Formula; Symmetry; Functional; Result
MgCd3Se4; P-43m; r2SCAN; "G_VRH 15.86 GPa; E_Hill 43.12 GPa; elastic modulus C11 63.00 GPa; elastic modulus C12 45.23 GPa; elastic modulus C44 23.35 GPa"
triclinic Sr2Ga2Al2Te5S3; P1; PET-MAD-S 1.6 (machine-learned potential); "G_VRH 16.27 GPa; E_Hill 40.70 GPa; ω_max(Γ) of the simulation cell 440.4 cm⁻¹; mixing energy relative to SrGaAlTe4 and SrGaAlS4 in the P4/nbm structure 41.34 meV/atom; ν_VRH 0.251; longitudinal wave speed cL in a polycrystal 3.347 km/s"
triclinic ZrTi3S8; P1; PET-OMAD-S (machine-learned potential); "G_VRH 35.98 GPa; E_Hill 94.17 GPa; ω_max(Γ) of the simulation cell 400.2 cm⁻¹; mixing energy relative to TiS2 and ZrS2 in the P21/c structure 12.14 meV/atom; ν_VRH 0.309; longitudinal wave speed cL in a polycrystal 5.856 km/s"
tetragonal LaLuV2O8; I-4m2; PBEsol; "G_VRH 43.28 GPa; E_Hill 116.8 GPa; ω_max(Γ) of the simulation cell 898.2 cm⁻¹; mixing energy relative to LaVO4 and LuVO4 in the I41/amd structure 25.80 meV/atom; ν_VRH 0.349; longitudinal wave speed cL in a polycrystal 5.846 km/s"
monoclinic Zn7S4TeSe2; Cm; SevenNet-l3i5 (machine-learned potential); "G_VRH 23.91 GPa; E_Hill 63.59 GPa; ν_VRH 0.330; longitudinal wave speed cL in a polycrystal 4.519 km/s; transverse sound velocity vt of the polycrystalline aggregate 2.278 km/s; elastic Debye temperature θD 269.7 K"
rhombohedral Cd5Hg3Se4Te4; R3m; Stillinger-Weber (force field); "G_VRH 20.76 GPa; E_Hill 54.28 GPa; elastic modulus C11 76.94 GPa; elastic modulus C12 33.30 GPa; elastic modulus C13 30.56 GPa; elastic modulus C33 80.29 GPa"
tetragonal ScZr2Al; P4/mmm; PET-OMAD-S (machine-learned potential); "G_VRH 35.76 GPa; E_Hill 93.59 GPa; elastic modulus C11 121.2 GPa; elastic modulus C12 50.51 GPa; elastic modulus C13 71.57 GPa; elastic modulus C33 104.7 GPa"
ZrW2Si6; C222; PBEsol; "G_VRH 143.2 GPa; E_Hill 345.7 GPa; ν_VRH 0.207; longitudinal wave speed cL in a polycrystal 6.886 km/s; transverse sound velocity vt of the polycrystalline aggregate 4.186 km/s; elastic Debye temperature θD 569.1 K"
tetragonal NbAlN2; I41/amd; PET-OMat-S (machine-learned potential); "G_VRH 131.1 GPa; E_Hill 338.2 GPa; elastic modulus C11 486.3 GPa; elastic modulus C12 180.4 GPa; elastic modulus C13 116.9 GPa; elastic modulus C33 619.0 GPa"
Ba2Ca2Au4As3P; Cm; PET-OMAD-S (machine-learned potential); "G_VRH 35.33 GPa; E_Hill 89.62 GPa; ω_max(Γ) of the simulation cell 265.6 cm⁻¹; mixing energy relative to BaCaAu2As2 and BaCaAu2P2 in the P-3m1 structure 2.552 meV/atom; ν_VRH 0.268; longitudinal wave speed cL in a polycrystal 3.694 km/s"
orthorhombic Al3P2As; Pmn21; PET-OMAD-S (machine-learned potential); "G_VRH 40.36 GPa; E_Hill 103.2 GPa; ν_VRH 0.279; theoretical Vickers hardness (Hv, empirical model) 6.094 GPa; longitudinal wave speed cL in a polycrystal 6.805 km/s; transverse sound velocity vt of the polycrystalline aggregate 3.770 km/s"
orthorhombic W3ZnCd2Al6; Fmmm; PET-OMat-S (machine-learned potential); "G_VRH 94.01 GPa; E_Hill 228.1 GPa; ω_max(Γ) of the simulation cell 364.1 cm⁻¹; mixing energy relative to WZnAl2 and WCdAl2 in the I4/mmm structure 10.64 meV/atom; ν_VRH 0.213; longitudinal wave speed cL in a polycrystal 5.465 km/s"
PbS2; I4/mcm; PBEsol; "G_VRH 24.77 GPa; E_Hill 65.36 GPa; elastic modulus C11 84.48 GPa; elastic modulus C12 59.85 GPa; elastic modulus C13 43.12 GPa; elastic modulus C33 83.90 GPa"
NaBC; P-6m2; PET-OMat-S (machine-learned potential); "G_VRH 105.8 GPa; E_Hill 252.1 GPa; elastic modulus C11 467.3 GPa; elastic modulus C12 75.13 GPa; elastic modulus C13 7.14 GPa; elastic modulus C33 216.9 GPa"
tetragonal SrCaO2; I41/amd; PBEsol; "G_VRH 67.15 GPa; E_Hill 165.6 GPa; ΔE relative to R-3m 6.06 meV/atom; ν_VRH 0.233; longitudinal wave speed cL in a polycrystal 6.654 km/s"
orthorhombic W2MoAl; Ama2; PET-MAD-S 1.6 (machine-learned potential); "G_VRH 140.8 GPa; E_Hill 346.0 GPa; ν_VRH 0.229; longitudinal wave speed cL in a polycrystal 5.497 km/s; transverse sound velocity vt of the polycrystalline aggregate 3.260 km/s; elastic Debye temperature θD 432.3 K"